{"compound": "BeZnTe2", "space_group": "No. 31", "method": "SevenNet-l3i5+D3(BJ) (machine-learned potential)", "cell volume per atom [Å3/atom]": 25}